Crystal	Case	Functional	Remark	b(⁹¹Zr) (axial hf coupling, A∥ = a + 2b) [MHz]
monoclinic ZrO₂	complex of a Nb-for-Zr substitution and an O monovacancy, charge 0, spin 1/2, on the O site with 4 Zr at a mean 2.21 Å, about C1 symmetry, nucleus: Zr with 7 O at 2.05 to 2.28 Å, 3.41 Å from the atom with the most spin	r2SCAN on HSE06 geometries	hardly checked against measurements for such a metal; the isotropic part lacks core polarization; in a test radical the isotropic part was over 25% off the all-electron value	-0.34